Simulation summary

## α-cristobalite SiO₂(101) surface with 4.9 single silanol groups per nm², band of the O-H stretch of weakly hydrogen-bonded OH bonded to Si (the higher in wavenumber of 2 such; 2 modes per cell) at the reacting site after the step O-Ru(C5H5)* + HCOOH → O-Ru(O2CH)* + CpH (earlier: RuCp2 binds at O-H and loses Cp as CpH), slab model with a cell area of 1.6 nm²
r²SCAN+rVV10 results
remark: the product may have lower forms
mean length of the bonds involved in the stretch: 0.965 Å
interatomic force constant along the bond axis, from the Cartesian Hessian: 48.3 eV/Å²
H-bond length d(H···O): 2.49 Å